unpassivated (010) face of β-Ga2O3, ordered monolayer of the thiol C6H6S (R-SH → RS* + H*, R = phenyl, H* on a surface anion), 1.46 molecules per nm², 1 per cell
functional: rev-vdW-DF2
remark: this kind of calculation missed its lab check
SAM thickness (uncoated surface's top atom to molecules' top atom, H atoms excluded): 4.1 Å